- PdAuBi6 (space group R-3), (11-20) surface, 7.0 Å film: r²SCAN work function 4.15 eV
- Na2PdO3 (sodium palladium oxide) (space group C2/m, No. 12), V_Pd[0] center, 36-atom cell: r²SCAN mean outward shift of the defect site's first shell of neighbours 0.264 Å, largest shift of a host atom 0.318 Å